{"formula": "Ag2MnSO6", "sg": "R3, #146", "xc": "SevenNet-0+D3(BJ) (machine-learned potential)", "lowest optical phonon at the zone centre (negative if imaginary) [cm⁻¹]": 92.63}
{"formula": "LaRuPbSi", "sg": "P21/m, #11", "xc": "DFT (PBEsol)", "remark": "without LO-TO splitting", "top optical phonon [cm⁻¹]": 398}
{"formula": "MnP-type WP", "sg": "Pnma", "xc": "DFT (PBEsol)", "bulk modulus [GPa]": 244}
{"formula": "CSe2", "sg": "P42/mnm, #136", "case": "at 4 GPa", "xc": "DFT-LDA", "remark": "without LO-TO splitting", "top optical phonon [cm⁻¹]": 1298}